Calculated properties

We ran HSE06 on AgAu2TaTe4 (P-42c) and found that its calculated band gap is 1.72 eV.

When CrNi14Si (Pmmm) is calculated with r²SCAN, the energy of formation is -0.06 eV per atom.

We ran learned potential, on a structure that it relaxed and DFT didn't on the (213) surface of Co5Pd10B (I4) (slab: large) and found that its adsorption energy of H2O by a learned potential, on a structure that it relaxed and DFT didn't is -0.59 eV, its adsorption energy of NH3 by a learned potential, on a structure that it relaxed and DFT didn't is -0.91 eV and its adsorption energy of H2O less that of NH3 by a learned potential, on a structure that it relaxed and DFT didn't is 0.32 eV.

We ran r2SCAN+U on rhombohedral CaVO2 (10-14) (R-3m) and found that its surface energy is 1.02 J/m².